Simulation summary

NaB5C (I4/mmm, no. 139) by r²SCAN => volume 10 Å³ per atom
Na2O2 (P-62m, no. 189) by r²SCAN, on the structure from HSE06, of the electrons alone, at long wavelengths => refractive index in r2SCAN 1.531, birefringence in r2SCAN 0.142